DFT results

Formula & Symmetry & System & Method & Result \\
\hline
ordered KCl$_{0.75}$Br$_{0.25}$ & R$\bar{3}$m & (0001) in-plane biaxial strain of +3% & DFT (PBEsol) & frequency of the lowest Γ-point optical mode (negative values denote imaginary frequencies) 49.85 1/cm; mean electronic dielectric constant ε$_{∞}$ 2.421 \\
Ta$_{3}$Ge & Pm$\bar{3}$m & - & DFT (PBEsol) & density of electronic states g(E) within roughly 0.2 eV on either side of the Fermi level 0.890 states/eV per atom \\